Computed values

a free-standing (001) film of 6 cation layers cut from polar orthorhombic (Pca21) ZrO2, polar axis c, 1×2 cell, with 2 × (OH⁻ added on the positive face and H⁺ added on the negative face), doped with 2 Dy for Zr and 1 O vacancy per 53 Å² cell, dopants in the middle layers | r2SCAN+rVV10 (remark: not checked against measurements; the doped film is only metastable) | average bond-vector distortion on doping, cation layer 1 counted from the P⁺ face: 0.03 Å | average bond-vector distortion on doping, cation layer 2 counted from the P⁺ face: 0.05 Å | average bond-vector distortion on doping, cation layer 3 counted from the P⁺ face: 0.17 Å | average bond-vector distortion on doping, cation layer 4 counted from the P⁺ face: 0.34 Å | average bond-vector distortion on doping, cation layer 5 counted from the P⁺ face: 0.52 Å | average bond-vector distortion on doping, cation layer 6 counted from the P⁺ face: 0.49 Å
clausthalite (PbSe), substitutional Al on the Pb site (Al_Pb) | HSE06 + a hydrogenic model with r2SCAN's band mass (remark: spin-orbit coupling matters here, and is left out; this method missed its lab check) | (+/0) donor level above the valence band: 0.72 eV | donor ionization energy (+/0): 0.00 eV
an extra Au atom in hydrogenated amorphous silicon nitride (SiN:H) with 20% H, mean over cells' lowest sites | PBEsol on r2SCAN geometries (remark: not checked against measurements; the glass is a bond-switching model; the guest binds to a flaw of the glass in some cells; this method may prefer other sites) | (+/−) transition level above the valence band: 1.89 eV
Pd at the Σ9 (111)/(-1-15)[1-10] asymmetric tilt grain boundary in fcc Cu, substituting for Cu 1.4 Å from the boundary plane, one solute atom per 1.00 nm² | r2SCAN meta-GGA (remark: this method missed its lab check) | solute binding energy relative to a substitutional site in bulk Cu, negative if bound: -0.17 eV
uncovered (110) surface of TiO2 in the rutile structure, ligand transfer O* + MoF6 → O-MoF5* + F*, which hands F to a top Ti atom (originally bonded to 5 O), surface area of 1.15 nm² per cell | r2SCAN+rVV10 (remark: not checked against measurements; sensitive to the slab's thickness) | reaction energy relative to the separated reactants: -1.80 eV | reaction energy from the separated reactants to the product, at the best site found: -2.12 eV
Si(100)-(2×1) with a monolayer of hydrogen (one H on every dimerized Si), reaction Si-H* + Ge(OEt)4 → Si-Ge(OEt)3* + EtOH (ligand exchange on a hydrogen-ended surface), in-plane supercell area of 1.18 nm² | HSE06-D3(BJ)//r2SCAN+rVV10 (remark: not checked against measurements; crowded by its periodic images) | forward barrier from the adsorbed state: 1.42 eV | energy of the activated complex with the isolated reactants taken as zero: 0.72 eV | E(TS) − E(adsorbed products): 1.91 eV | effective activation barrier E_eff (maximum height of any state above any preceding state, desorption included): 1.42 eV
4H-SiC, vacancy–H complex (V_Si–H_i), at the h site of Si, total magnetic moment 2 μ_B for q = -1 and 1 μ_B for q = -2, metastable configuration for q = -2 | HSE06 hybrid DFT (remark: the spin is unsure; such barriers missed their lab check, and real ones can be far lower) | Eb (Marcus), electron capture, q = -1: 0.16 eV
clean Si-Co-Si trilayer-terminated CoSi2(111), surface Co atom (bonded to 7 Si, and to Ti of the adsorbate; 0.7 Å below the adsorbate-free surface's top heavy atom) beside intact adsorbed Ti(OMe)4, adsorbed at an areal density of 0.91/nm² | RPBE ΔSCF on r2SCAN+rVV10 geometries (remark: its lab check passed, but had no case like this) | Co 2p3/2 BE shift from the substrate signal: 0.28 eV
hydrogenated amorphous silicon carbon nitride (SiCN:H) with 21 at.% H (model composition Si46N32C26H28), reaction Si-C + H2 → Si-H + H-C of one molecule with one Si-C bond, at one 1.96 Å bond picked as typical, with the attacked Si bonded to 3 N and 1 C, and the leaving C to 4 Si at angles of 111°, 122° and 127° to the bond, before the molecule comes | r2SCAN+rVV10 (remark: the glass is a bond-switching model) | Bader charge on the attacked Si atom: 2.93 e | AIM charge on the departing carbon atom: -2.66 e
bare GaN(10-10) surface, ordered monolayer of the carboxylic acid C12H24O2 (R-COOH → RCOO* + H*, R = undecyl, H* on a surface anion), surface density 2.43 molecules per nm², 2 in each cell | r2SCAN+rVV10 on rev-vdW-DF2 geometries (remark: this kind of calculation missed its lab check; such changes were mostly too negative) | work function shift relative to the uncoated surface, from the vacuum potential step in the absence of band bending: -1.04 eV
gas-phase dissociative ionization e⁻ + Ni(MeCp)F → Ni(MeCp)⁺ + F + 2 e⁻ | CCSD(T)//ωB97X-D3(BJ) (remark: not checked against measurements; a ground state's spin is unsure) | minimum energy thermochemically required for the reaction at 0 K: 12.02 eV
Si2CN4 [Aea2], Pb on Si's site | r2SCAN with HSE06 band edges (remark: spin-orbit coupling matters here, and is left out; a charge may not be stable; the host's gap may be too narrow) | acceptor ionization energy (0/−): 2.42 eV | (0/−) acceptor level below the conduction band: 3.35 eV | (−/2−) double acceptor level above the valence band: 2.53 eV | (−/2−) double acceptor level below the conduction band: 3.25 eV
a shorted capacitor of wurtzite AlN (0001) between Pt(111) electrodes, 8 cation planes thick, fcc Pt strained to fit the film, abrupt single-domain model, with 1 N added for each outermost cation at its top interface, polarized away from the top interface | RPBE on r2SCAN+rVV10 geometries (remark: not checked against measurements; an electrode reconstructed; an electrode reconstructed in the reference capacitor) | ΔΦBn (top interface, vs. stoichiometric interface): 0.56 eV
a single Mo adatom on one layer of pseudomorphic Ru on Pt(111) | r2SCAN+rVV10 (remark: this method missed its lab check on metal adatoms; the program warned about an electronic state; the slab's magnetism may be an artefact; the added element's arrangement is assumed) | ΔE_ads from the free atom (negative = exothermic): -5.980 eV
monoclinic HfO2 [P21/c], Lu on Hf's site next to Ti on Hf's site, charge +1, spin 1, about C1 symmetry, nucleus: O with 3 Hf at 2.03 to 2.16 Å, 4.04 Å from the atom with the most spin | r2SCAN on HSE06 geometries | ¹⁷O quadrupolar coupling constant CQ: -1.58 MHz | spin density integrated over the atom's Voronoi cell: 0.092 electrons
SiO2(101) (α-cristobalite, 4.9 single silanols/nm²), reaction Zn-O-H* + ZrCl4 → Zn-O-ZrCl3* + HCl (next cycle's ligand exchange; following O-H* + ZnMe2 → O-ZnMe* + CH4 and then O-ZnMe* + H2O → O-Zn(OH)* + CH4; the grafted Zn is bonded to one O and one OH of the surface), in-plane supercell area of 1.63 nm² | HSE06-D3(BJ)//r2SCAN+rVV10 (remark: r2SCAN+rVV10 missed its lab check on barriers) | forward barrier from the adsorbed state: 1.19 eV | energy of the activated complex with the isolated reactants taken as zero: -0.72 eV | E(TS) − E(adsorbed products): 0.28 eV | effective activation barrier E_eff (maximum height of any state above any preceding state, desorption included): 1.35 eV
N vacancy with added H near the interface of SiO2 on the polar faces of GaN, interface 2 (SiO2 on N-polar GaN(000-1)), 5.9 Å into the GaN | HISS (remark: one site in one model; the passivant doesn't stay bonded at the defect; not checked against measurements) | energy required to remove the H atom to a free neutral atom at fixed defect charge +2: 3.45 eV | H binding energy Eb (free-atom reference, positive if bound, EF at GaN midgap): 2.19 eV
TiSi2 [Cmcm], Zr migration by the vacancy mechanism, on Ti's site, paired with a vacancy of Ti, axes a < c < b | r2SCAN meta-GGA (remark: this method missed its lab check; an upper bound) | activation energy of diffusion at a fixed vacancy concentration: 5.49 eV
amorphous GaZnO_x (Ga/Zn = 1/1), O atom (neighbours Ga at 1.83 Å (which has 4 O), Zn at 1.89 Å (4 O), Ga at 1.90 Å (5 O)), quenched, defect-free, sample ID 4, 1 eV broadening applied, energy calibrant: measured ZnO peak | LAK with a full core hole on r2SCAN geometries (remark: such values missed their lab check; a learned potential made the glass) | rising-edge energy at 0.25 Mb in the O K-edge absorption spectrum: 532.39 eV | centroid energy of the O K-edge absorption spectrum between 528 and 548 eV: 538.99 eV | O K-edge XAS peak position (1st of 5 peaks): 534.2 eV | E_peak (O K-edge XAS, 2nd of 5 peaks): 536.3 eV | E_peak (O K-edge absorption, peak 3 of 5): 538.2 eV | position of the 4th of 5 absorption peaks at the O K edge: 540.6 eV
interstitial Ga near the interface of amorphous HfO2 on amorphous In3GaZn2O8, 0.1 Å into the amorphous HfO2 from interface 2, bonded to 5 O at charge +3 | TASK (remark: one site in one model; shallow levels aren't counted; includes a wider rearrangement of the stack) | stable charge state q for any EF in the a-In3GaZn2O8 gap: 3 e
amorphous In-Ga-Zn oxide (In:Ga:Zn = 1:1:4), Zn atom (bonded to 4 O; 3.81 Å from the defect) at an O vacancy holding two H (charge +2; as one H on metal and a hydroxyl; the missing O was bonded to 1 In, 1 Ga and 2 Zn; nearest metals Ga at 1.9 Å, Zn at 2.0 Å, In at 2.6 Å, Ga at 3.3 Å and Zn at 3.5 Å) | HSE06 on r2SCAN geometries (remark: such values missed their lab check; a learned potential made the glass; the structure isn't a minimum in HSE06) | ⁶⁷Zn quadrupolar coupling constant C_Q: -25.9 MHz
Ga vacancy near the a-HfO2/a-InGaZnO4 heterojunction, depth in a-InGaZnO4 = 1.0 Å, relative to interface 1 | HISS (remark: one site in one model; includes a wider rearrangement of the stack; an unsure charge correction; a broken-symmetry spin state; the same calculation in HSE06 missed its lab check) | +4/0 trap level above the valence band edge of amorphous InGaZnO4: 1.79 eV
the reactant complex of the gas-phase protolysis ScCl3 + CH3SH → Sc(CH3S)Cl2 + HCl, singlet | ωB97X-D3(BJ) | r(H–Cl) for the bond made in the reaction: 3.45 Å | bond order (Mayer) of the H–Cl bond formed on going from reactants to products: 0.00
monoclinic Ga2O3, substitutional vanadium on the Ga site, 6-coordinate Ga site, mean Ga–O bond length 2.00 Å, spin-only moments 1 μB (charge +1) and 2 μB (charge 0) | HISS (remark: such barriers missed their lab check, and real ones can be far lower) | classical electron trapping barrier from configuration-coordinate potential energy curves, defect charge +1 before capture: 0.65 eV | Eb (Marcus), electron capture, q = +1: 0.68 eV
amorphous SiO2 between TiN(001) electrodes with 1.7 more O per nm², N atom (bonded to 1 Si at 1.72 Å and 5 Ti at 2.16 to 2.66 Å; 3.0 Å from the defect's centre; 0.5 Å outside the electrode's outer plane) at an N vacancy (in the electrode's outer plane) in a stack | r2SCAN ΔSCF (remark: atoms' shifts narrowly missed their lab check; one small model of the interface) | Fermi-level-referenced N 1s binding energy (calibrated with one measured line): 397.57 eV | N 1s binding energy shift with respect to the average peak position within the electrode without the defect: 0.35 eV
HfZrO4 [#7], La–W complex (La_Hf–W_Hf), polar orthorhombic phase, Hf and Zr in alternate (001) planes, charge -1, spin 1, about C1 symmetry, nucleus: Hf with 7 O at 2.04 to 2.24 Å, 3.46 Å from the atom with the most spin | HSE06 hybrid DFT (remark: hardly checked against measurements for such a metal; the isotropic part lacks core polarization) | ¹⁷⁷Hf Fermi contact hyperfine interaction: 6.94 MHz | axial part (A∥ − A_iso)/2 of the ¹⁷⁷Hf hyperfine tensor: 0.30 MHz
gaseous Hf(NMe2)2(OEt), name: bis(dimethylamido)(ethoxo)hafnium | binary-encounter-Bethe (BEB) theory on G0W0 levels//ωB97X-D3(BJ) (remark: not checked against measurements) | peak total electron-impact ionisation cross-section: 31.1 Å² | electron kinetic energy at the ionisation cross-section peak (E_peak): 72 eV
dissociation of aqueous [Au(CH2N5)(H2O)] into H⁺ and [Au(CH2N5)(OH)]⁻, ligand, in any protonation state: 5-aminotetrazolate | ωB97M-V/C-PCM//B3LYP-D4 with no outer waters and a literature proton hydration energy (remark: the same calculation in ωB97M-V/SMD missed its lab check) | acid dissociation constant (pKa) at 25 °C: 3.2
amorphous In-Ga-Zn oxide (In:Ga:Zn = 5:1:3), Zn atom (neighbours O at 1.90, 1.94, 1.99 and 2.04 Å; nearest metal Zn at 3.08 Å; 2.09 Å from the defect) at an O vacancy (charge +2; the missing O was bonded to 3 In and 1 Zn; nearest metals Zn at 2.1 Å, In at 2.5 Å, In at 2.6 Å, In at 2.8 Å and Zn at 3.1 Å) | LAK on r2SCAN geometries (remark: such values missed their lab check; a learned potential made the glass; includes a lasting rearrangement of the glass) | ⁶⁷Zn quadrupolar coupling constant C_Q: -20.9 MHz | electric field gradient asymmetry parameter: 0.34
amorphous In-Ga-Zn oxide (In:Ga:Zn = 1:4:1), Zn atom (bonded to 4 O; 2.41 Å from the defect) at interstitial H (charge -1; as a hydroxyl; nearest metals Ga at 2.4 Å, Zn at 2.4 Å, Ga at 2.5 Å, Ga at 2.5 Å and In at 2.8 Å) | r2SCAN meta-GGA (remark: such values missed their lab check; a learned potential made the glass; metals trap two of the electrons, and in HSE06 such forms are almost never as stable as charge +1; the sign means little, as η is near 1) | ⁶⁷Zn quadrupolar coupling constant C_Q: -8.1 MHz | electric field gradient asymmetry parameter: 0.92
an extra Cl atom in amorphous Ta50Si20N30, in one cell, at the highest saddle of the easiest endless path, with nearby atoms Ta 2.50, Si 2.54, Ta 2.54, N 2.56, Si 2.60, Ta 2.62, N 2.65 Å away, without zero-point energy | r2SCAN meta-GGA (remark: not checked against measurements; the chain of hops may not join up in DFT; for H in metallic glasses such barriers are mostly above the measured ones; a learned potential made the glass) | permeability activation energy EΦ per atom referenced to Cl2(g): 2.82 eV
amorphous multicomponent oxide with In, Ga and Zn cations in a mole ratio of 1:2:1, O atom (neighbours Ga at 1.83 Å (which has 4 O), Ga at 1.85 Å (5 O), Zn at 1.97 Å (4 O), Ga at 2.31 Å (4 O); 3.03 Å from the defect) at an O vacancy (charge 0; the missing O was bonded to 1 In and 2 Ga; nearest metals Ga at 1.5 Å, Ga at 1.6 Å, In at 2.3 Å, Zn at 2.9 Å and Zn at 2.9 Å), broadening width 1 eV, energies corrected to reproduce the experimental peak in ZnO | r2SCAN with a full core hole (remark: not checked against measurements; a learned potential made the glass) | O K-edge absorption cross section at the 1st of 2 peaks: 1.07 Mb | σ_peak (O K-edge, 2nd of 2 peaks): 0.53 Mb